Simulation summary

DFT-r2SCAN predicts that a neutral Cr vacancy (site 1 of 2) in Nb5Cr4Al (space group P4/mmm) (40-atom cell) has a mean outward shift of the defect site's first shell of neighbours of -0.035 Å and a largest shift of a host atom of 0.043 Å.
r2SCAN+D3(BJ) predicts that a neutral vacant S site (Va(S)) (site 2 of 9) in Hf3Zr2S9Se (space group P3m1, No. 156) (supercell of 45 atoms) has a mean outward shift of the defect site's first shell of neighbours of 0.340 Å and a largest shift of a host atom of 0.357 Å.
DFT-r2SCAN predicts that a neutral vacant W site (Va(W)) in V2W (space group Fd-3m, No. 227) (supercell of 24 atoms) has a mean outward shift of the defect site's first shell of neighbours of -0.017 Å and a largest shift of a host atom of 0.087 Å.
DFT-r2SCAN gives a neutral vacant Mg site (Va(Mg)) (next to 10 Mg and 2 Sn) in Mg14YSn (space group P-6m2, No. 187) (supercell of 32 atoms) a mean outward shift of the defect site's first shell of neighbours of -0.017 Å and a largest shift of a host atom of 0.159 Å.
DFT-r2SCAN gives a neutral vacant Sn site (Va(Sn)) in SnSi11 (space group C222, No. 21) (supercell of 48 atoms) a mean outward shift of the defect site's first shell of neighbours of -0.368 Å and a largest shift of a host atom of 0.429 Å.
DFT-r2SCAN predicts that a neutral vacant In site (Va(In)) in LaInAl (space group Pnma, No. 62) (supercell of 24 atoms) has a mean outward shift of the defect site's first shell of neighbours of 0.095 Å and a largest shift of a host atom of 0.428 Å.
DFT-r2SCAN predicts that a neutral Al-on-Co antisite (8-fold site) in Ru2Co3Al5 (space group P4/mmm) (40-atom cell) (remark: doubtful) has a mean outward shift of the defect site's first shell of neighbours of 0.124 Å and a largest shift of a host atom of 0.124 Å.
DFT-r2SCAN predicts that a neutral vacant Ca site (Va(Ca)) (site 2 of 2) in Ca2Au2PSb (space group P3m1, No. 156) (supercell of 24 atoms) has a mean outward shift of the defect site's first shell of neighbours of -0.132 Å and a largest shift of a host atom of 1.705 Å.
DFT-HSE06 gives a neutral Si antisite on the Ge site (Si(Ge)) (site 1 of 2) in ZrGe2Si3N8 (space group Cc, No. 9) (supercell of 28 atoms) a mean outward shift of the defect site's first shell of neighbours of -0.081 Å and a largest shift of a host atom of 0.096 Å.
DFT-r2SCAN predicts that a neutral Au vacancy in Ca2AuO2Br (space group R-3m) (24-atom cell) has a mean outward shift of the defect site's first shell of neighbours of 0.072 Å and a largest shift of a host atom of 0.072 Å.
DFT-r2SCAN gives a neutral vacant C site (Va(C)) in zinc-blende tin carbide (space group F-43m, No. 216) (supercell of 32 atoms) a mean outward shift of the defect site's first shell of neighbours of -0.069 Å and a largest shift of a host atom of 0.069 Å.
DFT-r2SCAN gives a neutral Pd antisite on the Y site (Pd(Y)) (next to 6 In, 1 Pd and 7 Rh) in Y2Rh3PdIn2 (space group P3m1, No. 156) (supercell of 32 atoms) a mean outward shift of the defect site's first shell of neighbours of -0.061 Å and a largest shift of a host atom of 0.163 Å.
DFT-HSE06 predicts that a neutral O vacancy (site 1 of 4) in MgO8Cl2 (space group P21/c) (44-atom cell) has a mean outward shift of the defect site's first shell of neighbours of 0.048 Å and a largest shift of a host atom of 0.330 Å.
DFT-r2SCAN gives a neutral vacant Bi site (Va(Bi)) in Ca2GaBi4 (space group I4/mmm, No. 139) (supercell of 28 atoms) a mean outward shift of the defect site's first shell of neighbours of -0.006 Å and a largest shift of a host atom of 0.081 Å.
DFT-r2SCAN gives a neutral As vacancy (site 2 of 4) in CoPdAs6 (space group C2/m) (32-atom cell) a mean outward shift of the defect site's first shell of neighbours of -0.031 Å and a largest shift of a host atom of 0.267 Å.
DFT-r2SCAN gives a neutral Cu antisite on the Ni site (Cu(Ni)) (next to 3 Al, 3 Cu and 6 Ni) in Ni2CuAl4 (space group R3m, No. 160) (supercell of 28 atoms) a mean outward shift of the defect site's first shell of neighbours of 0.015 Å and a largest shift of a host atom of 0.043 Å.